formula; space group; case; functional; remark; mean atomic volume [Å³ per atom]
HfNbMn2; P4/mmm, tetragonal; -; DFT-PBEsol; -; 14.4
TaNbFe; Fmmm, orthorhombic; -; DFT-PBEsol; -; 15.2
Cr4BC; P4/mbm; 2 + 2 superlattice; DFT-r2SCAN; -; 9.0
TaNbGa; I4mm, tetragonal; -; PET-OMat-S (machine-learned potential); -; 17.4
CdTi2C; R-3m, rhombohedral; -; PET-OMAD-S (machine-learned potential); -; 14.5
Al2AsP; P-6m2, hexagonal; 1/1 superlattice; DFT-HSE06; -; 16.9
Sc6HfZr; Pm, monoclinic; 1/1 superlattice; DFT-PBEsol; -; 23.1
Mn3Fe3Ge2; Pmmm, orthorhombic; 1/1 superlattice; DFT-PBEsol; doubtful; 11.2